Compound; Space group; System; Functional; Remark; Result
tetragonal Sn₈NiMn₃; P422, tetragonal; -; MACE-MPA-0 (machine-learned potential); not the ground state; volume 20 Å³ per atom
monoclinic B₈P₂As₂BiSb₃; Pm, monoclinic; -; revTPSS; doubtful: it includes the strain energy of another functional's geometry; energy of formation 0.3 eV per atom
tetragonal AlCu₄Ca₂Ge₃; P-4m2, tetragonal; neutral Al_Cu center (site 3 of 3), 30-atom simulation cell; r2SCAN+SOC; doubtful; density of states within about 0.4 eV of the Fermi level 0.325 states/eV per atom
LaUW2B8; Amm2; -; HSE06; -; net moment 0.1 μB per atom
monoclinic PtSn₂ZrSe₈; C2, monoclinic; ultrathin sheet, number of layers: 1; rVV10; -; energy of formation -0.4 eV per atom
triclinic Ni₃Cu₃Pt₄Ir₄; P1, triclinic; -; PET-OMat-S (machine-learned potential); -; volume 14 Å³ per atom
monoclinic Zr₄S₅SeTe₂; Pm, monoclinic; -; rVV10; -; density of states within about 0.4 eV of the Fermi level 0.211 states/eV per atom
rhombohedral ZnMg₃Ca₂; R-3m, rhombohedral; -; r2SCAN; -; density of states within about 0.4 eV of the Fermi level 0.603 states/eV per atom